At the PBEsol+DMFT level, monoclinic Nb2MnO6 [C2/m] shows a largest local d moment surviving at long times in the paramagnet of 4.848 μ_B and a max. instantaneous d moment of 4.863 μ_B.